Simulation summary

Within GGA-PBEsol, AuNTi₃ (Pm3̄m, No. 221) (+2% isotropic strain within the (001) plane) is found to have a magnetic moment of 0.14 μB per atom.
CN₂Ni (P6̄m2, No. 187) (P = 16 GPa) was studied in GGA-PBEsol, where its magnetic moment equals 0.00 μB per atom.
Cu₃Fe (P4/mmm, No. 123) was studied in PBEsol+SOC, where its magnetic moment equals 0.00 μB per atom.
AuPd₂V (Fmmm, No. 69) was studied in BLYP, where its magnetic moment equals 0.00 μB per atom.